Computed values

According to r2SCAN+D3(BJ)-ATM, C16H4Cl4N4 in P-1 (remark: doubtful) has an orientationally averaged effective hole mass (harmonic average) of 1.308 m_0.
At the BEEF-vdW level, Zn6S2Te3Se in P1 (under 4 GPa) shows an orientationally averaged effective hole mass (harmonic average) of 0.297 m_0.
According to DFT-PBEsol, In4Ga3P3As4 in R3m (under 6 GPa) (remark: doubtful: the gap is so narrow that the bands may be inverted) has an orientationally averaged effective hole mass (harmonic average) of 0.101 m_0.
According to DFT-PBEsol, SrPb2Te3 in P-3m1 has an orientationally averaged effective hole mass (harmonic average) of 0.232 m_0, a Voigt–Reuss–Hill shear modulus of 23.43 GPa, an E_VRH of 59.14 GPa, an elastic stiffness coefficient c11 of 70.67 GPa and an elastic stiffness coefficient c12 of 19.59 GPa.